First-principles data

| Compound | Space group | Functional | Result |
|---|---|---|---|
| LaYO3 | Ibca | r2SCAN shifted to the HSE06 gap | refractive index n (λ → ∞) 1.92; ε_∞ 3.70; 589 nm refractive index 1.96; optical birefringence (λ → ∞) 0.009; birefringence (λ = 589 nm) 0.011; Abbe number (ν_d) 39 |
| YPbLiS3 | C2/m, no. 12 | r2SCAN shifted to the HSE06 gap | refractive index n (λ → ∞) 2.66; ε_∞ 7.05; 589 nm refractive index 2.88; optical birefringence (λ → ∞) 0.151; birefringence (λ = 589 nm) 0.215; direct-transition absorption onset at α = 1 × 10⁴ cm⁻¹ 2.79 eV |
| CrMnY2O6 | P21/c, no. 14 | r2SCAN+U shifted to the HSE06 gap | refractive index n (λ → ∞) 2.20; ε_∞ 4.85; 589 nm refractive index 2.35; optical birefringence (λ → ∞) 0.150; birefringence (λ = 589 nm) 0.277; direct-transition absorption onset at α = 1 × 10⁴ cm⁻¹ 2.73 eV |
| Sn2RaCl6 | C2/m, no. 12 | r2SCAN+rVV10 shifted to the HSE06 gap | refractive index n (λ → ∞) 1.99; ε_∞ 3.98; 589 nm refractive index 2.07; optical birefringence (λ → ∞) 0.150; birefringence (λ = 589 nm) 0.194; Abbe number (ν_d) 18 |
| Pb2Ca6NH | Fm-3m, no. 225 | r2SCAN shifted to the HSE06 gap | refractive index n (λ → ∞) 3.56; ε_∞ 12.7; 589 nm refractive index 3.93; direct-transition absorption onset at α = 1 × 10⁴ cm⁻¹ 1.04 eV; calculated optical absorption onset relative to E_g 0.00 eV; direct-transition absorption onset at α = 10 × 10⁴ cm⁻¹ 1.38 eV |
| MgCdSi2As4 | I-4 | r2SCAN shifted to the HSE06 gap | refractive index n (λ → ∞) 3.10; ε_∞ 9.60; 589 nm refractive index 3.65; optical birefringence (λ → ∞) 0.005; birefringence (λ = 589 nm) 0.029; direct-transition absorption onset at α = 1 × 10⁴ cm⁻¹ 2.12 eV |
| FrBi(SeO4)2 | R-3 | r2SCAN shifted to the HSE06 gap | refractive index n (λ → ∞) 1.78; ε_∞ 3.16; 589 nm refractive index 1.81; optical birefringence (λ → ∞) 0.015; birefringence (λ = 589 nm) 0.016; Abbe number (ν_d) 32 |
| WNbCa2N5 | Cmc21, no. 36 | r2SCAN shifted to the HSE06 gap | refractive index n (λ → ∞) 2.63; ε_∞ 6.93; 589 nm refractive index 2.82; optical birefringence (λ → ∞) 0.292; birefringence (λ = 589 nm) 0.399; Abbe number (ν_d) 10 |
| Cu5AgF12 | P-1, no. 2 | r2SCAN shifted to the HSE06 gap | refractive index n (λ → ∞) 1.76; ε_∞ 3.10; 589 nm refractive index 1.86; optical birefringence (λ → ∞) 0.217; birefringence (λ = 589 nm) 0.280; Abbe number (ν_d) 6.5 |
| BiCdCl | Cm | r2SCAN+rVV10 shifted to the HSE06 gap | refractive index n (λ → ∞) 3.03; ε_∞ 9.21; 589 nm refractive index 3.27; optical birefringence (λ → ∞) 0.305; birefringence (λ = 589 nm) 0.664; direct-transition absorption onset at α = 1 × 10⁴ cm⁻¹ 1.13 eV |
| VTlK2Se4 | I-42m, no. 121 | r2SCAN+rVV10 shifted to the HSE06 gap | refractive index n (λ → ∞) 2.54; ε_∞ 6.45; 589 nm refractive index 3.03; optical birefringence (λ → ∞) 0.446; birefringence (λ = 589 nm) 0.869; direct-transition absorption onset at α = 1 × 10⁴ cm⁻¹ 2.19 eV |
| Cs3KNp2Se6 | C2/m | r2SCAN+rVV10 shifted to the HSE06 gap | refractive index n (λ → ∞) 2.26; ε_∞ 5.13; 589 nm refractive index 2.56; optical birefringence (λ → ∞) 0.203; birefringence (λ = 589 nm) 0.469; direct-transition absorption onset at α = 1 × 10⁴ cm⁻¹ 1.92 eV |
| InYTl2Cl6 | R3, no. 146 | r2SCAN+rVV10 shifted to the HSE06 gap | refractive index n (λ → ∞) 1.98; ε_∞ 3.91; 589 nm refractive index 2.05; optical birefringence (λ → ∞) 0.002; birefringence (λ = 589 nm) 0.017; Abbe number (ν_d) 18 |
| EuLuF5 | C2/c | r2SCAN shifted to the HSE06 gap | refractive index n (λ → ∞) 1.60; ε_∞ 2.56; 589 nm refractive index 1.62; optical birefringence (λ → ∞) 0.013; birefringence (λ = 589 nm) 0.013; Abbe number (ν_d) 47 |
| RbLiPaS3 | P21/m | r2SCAN+rVV10 shifted to the HSE06 gap | refractive index n (λ → ∞) 2.07; ε_∞ 4.27; 589 nm refractive index 2.24; optical birefringence (λ → ∞) 0.170; birefringence (λ = 589 nm) 0.322; direct-transition absorption onset at α = 1 × 10⁴ cm⁻¹ 2.18 eV |
| Bi2La4S9 | Pnma, no. 62 | r2SCAN+rVV10 shifted to the HSE06 gap | refractive index n (λ → ∞) 2.90; ε_∞ 8.39; 589 nm refractive index 3.24; optical birefringence (λ → ∞) 0.065; birefringence (λ = 589 nm) 0.119; direct-transition absorption onset at α = 1 × 10⁴ cm⁻¹ 2.27 eV |
| PuFr4O5 | I4, no. 79 | r2SCAN+rVV10 shifted to the HSE06 gap | refractive index n (λ → ∞) 1.91; ε_∞ 3.63; 589 nm refractive index 1.95; optical birefringence (λ → ∞) 0.077; birefringence (λ = 589 nm) 0.077; Abbe number (ν_d) 27 |
| NaPH | P1, no. 1 | r2SCAN shifted to the HSE06 gap | refractive index n (λ → ∞) 2.01; ε_∞ 4.02; 589 nm refractive index 2.13; optical birefringence (λ → ∞) 0.245; birefringence (λ = 589 nm) 0.308; Abbe number (ν_d) 10 |
| SnTmKCl6 | P312, no. 149 | r2SCAN+rVV10 shifted to the HSE06 gap | refractive index n (λ → ∞) 1.81; ε_∞ 3.26; 589 nm refractive index 1.85; optical birefringence (λ → ∞) 0.061; birefringence (λ = 589 nm) 0.069; Abbe number (ν_d) 23 |
| SnCaBa2Se4 | P2/m, no. 10 | r2SCAN+rVV10 shifted to the HSE06 gap | refractive index n (λ → ∞) 2.59; ε_∞ 6.70; 589 nm refractive index 2.86; optical birefringence (λ → ∞) 0.051; birefringence (λ = 589 nm) 0.069; direct-transition absorption onset at α = 1 × 10⁴ cm⁻¹ 2.52 eV |
| Ga2BiBO6 | C2/c, no. 15 | r2SCAN shifted to the HSE06 gap + spin-orbit coupling | refractive index n (λ → ∞) 2.02; ε_∞ 4.07; 589 nm refractive index 2.08; optical birefringence (λ → ∞) 0.095; birefringence (λ = 589 nm) 0.100; Abbe number (ν_d) 22 |
| NbCs2Br2Cl4 | I4/mmm, no. 139 | r2SCAN+rVV10 shifted to the HSE06 gap | refractive index n (λ → ∞) 1.91; ε_∞ 3.67; 589 nm refractive index 1.75; optical birefringence (λ → ∞) 0.072; birefringence (λ = 589 nm) 0.096; direct-transition absorption onset at α = 1 × 10⁴ cm⁻¹ 1.69 eV |
| CuCeRaS3 | Cmcm, no. 63 | r2SCAN+rVV10 shifted to the HSE06 gap | refractive index n (λ → ∞) 2.24; ε_∞ 5.04; 589 nm refractive index 2.32; optical birefringence (λ → ∞) 0.084; birefringence (λ = 589 nm) 0.104; direct-transition absorption onset at α = 1 × 10⁴ cm⁻¹ 3.08 eV |
| Cs3Ba4C3O9F5 | P63mc, no. 186 | r2SCAN shifted to the HSE06 gap | refractive index n (λ → ∞) 1.60; ε_∞ 2.57; 589 nm refractive index 1.62; optical birefringence (λ → ∞) 0.028; birefringence (λ = 589 nm) 0.030; Abbe number (ν_d) 69 |
| Al4InTe7 | Pmn21, no. 31 | r2SCAN+rVV10 shifted to the HSE06 gap | refractive index n (λ → ∞) 3.07; ε_∞ 9.43; 589 nm refractive index 2.65; optical birefringence (λ → ∞) 0.035; birefringence (λ = 589 nm) 0.270; direct-transition absorption onset at α = 1 × 10⁴ cm⁻¹ 0.61 eV |
| VRaKS4 | P21/m, no. 11 | r2SCAN+rVV10 shifted to the HSE06 gap | refractive index n (λ → ∞) 2.28; ε_∞ 5.21; 589 nm refractive index 2.50; optical birefringence (λ → ∞) 0.104; birefringence (λ = 589 nm) 0.172; direct-transition absorption onset at α = 1 × 10⁴ cm⁻¹ 2.72 eV |
| VTaAg6S8 | P-4m2, no. 115 | r2SCAN+rVV10 shifted to the HSE06 gap | refractive index n (λ → ∞) 2.34; ε_∞ 5.49; 589 nm refractive index 2.66; optical birefringence (λ → ∞) 0.000; birefringence (λ = 589 nm) 0.002; direct-transition absorption onset at α = 1 × 10⁴ cm⁻¹ 2.12 eV |
| uranyl metavanadate (UV2O8) | Pnma, no. 62 | r2SCAN shifted to the HSE06 gap | refractive index n (λ → ∞) 1.98; ε_∞ 3.92; 589 nm refractive index 2.05; optical birefringence (λ → ∞) 0.093; birefringence (λ = 589 nm) 0.113; Abbe number (ν_d) 19 |
| Hg2BaRb2S4 | C2/m, no. 12 | r2SCAN+rVV10 shifted to the HSE06 gap | refractive index n (λ → ∞) 2.25; ε_∞ 5.08; 589 nm refractive index 2.54; optical birefringence (λ → ∞) 0.131; birefringence (λ = 589 nm) 0.271; direct-transition absorption onset at α = 1 × 10⁴ cm⁻¹ 2.14 eV |
| Cu2BiNaO4 | P4/nmm, no. 129 | r2SCAN shifted to the HSE06 gap | refractive index n (λ → ∞) 2.26; ε_∞ 5.10; 589 nm refractive index 2.45; optical birefringence (λ → ∞) 0.417; birefringence (λ = 589 nm) 0.607; Abbe number (ν_d) 5.6 |
| Ba2VO3F | Pmmn | r2SCAN+U shifted to the HSE06 gap | refractive index n (λ → ∞) 1.93; ε_∞ 3.72; 589 nm refractive index 1.97; optical birefringence (λ → ∞) 0.049; birefringence (λ = 589 nm) 0.050; Abbe number (ν_d) 29 |
| CuLiCs2Cl4 | Fddd, no. 70 | r2SCAN+rVV10 shifted to the HSE06 gap | refractive index n (λ → ∞) 1.67; ε_∞ 2.79; 589 nm refractive index 1.69; optical birefringence (λ → ∞) 0.018; birefringence (λ = 589 nm) 0.019; Abbe number (ν_d) 45 |